{"compound": "Ti substituting for Ru at the Σ5 (210)[001] symmetric tilt grain boundary in CsCl-type RuAl", "system": "0.84 solute atoms per nm²", "method": "DFT-r2SCAN", "remark": "not checked against measurements", "segregation energy at the most favourable site relative to the corresponding bulk RuAl site, negative if bound [eV]": -1.92}